RPBE//r2SCAN+rVV10 gives the reaction H(g) + Cl* → HCl(g) (abstraction by a radical) at a surface Si atom at a step's edge on otherwise hydrogen-terminated 4H-SiC(000-1) surface with steps one bilayer high (neighbouring Si site occupied by H, cell area 2.62 nm²) (remark: r2SCAN+rVV10 missed its lab check on barriers) a surface reaction barrier from the adsorbed reactant, E<sub>act</sub> of 0.22 eV, a TS energy vs. separated reactants of 0.30 eV, an activation energy of the reverse reaction starting from the adsorbed products of 0.47 eV and an E<sub>a</sub>,overall incl. desorption (largest energy increase from any state to a later one) of 0.30 eV.